DFT results

[PBEsol] Al3Ir7 (space group C2/m, #12), lattice fixed to that of Pt7Al3: average nearest-neighbor distance = 2.560 Å, mean first-shell distance ⟨R⟩ for the Ir site = 2.793 Å
[r2SCAN] PtCoSi2 (space group P21, #4): density of electronic states g(E) within roughly 0.2 eV on either side of the Fermi level = 0.368 states/eV per atom